rev-vdW-DF2 run on reaction Sc(Me-amd)* + H* → Sc* + HMe-amd* on Sc/Si-terminated ScSi(010) (axes c < a < b), HMe-amd: N,N'-dimethylacetamidine, Me-amd: N,N'-dimethylacetamidinate (remark: the program warned about an electronic state) finished: Sc-N separation at the saddle point for the dissociating bond = 3.95 Å, N-H bond length in the transition state (forming bond) = 1.42 Å, ν‡ (magnitude of the imaginary frequency, fixed slab) = 1118 cm-1, net charge on the adsorbate at the saddle point (Bader partitioning) = -0.54 e, ZPE correction to E_a,fwd = 0.02 eV